We ran LDA (VWN) on VCrB₄ in Pmmm, No. 47 (remark: doubtful: it includes the strain energy of another functional's geometry) and found that its formation energy referenced to the P6/mmm phases of VB₂ and CrB₂ is -6.006 meV atom⁻¹. When SrCaNBr in R3m, No. 160 is calculated with PET-MAD-S 1.6 (machine-learned potential), the c44 is 32.90 GPa, the Hill-averaged Poisson ratio is 0.220, the longitudinal acoustic velocity (polycrystalline average) is 4.931 km s⁻¹, the v_t (polycrystal) is 2.956 km s⁻¹ and the Θ_D (elastic) is 345.1 K. When Y₆In₃PN₂ in C2/m, No. 12 is calculated with LDA, the calculated band-gap energy is 0.00 eV. When Rb₂P₂SO₅ in Imm2, No. 44 is calculated with r2SCAN, the electron band mass is 0.64 m0.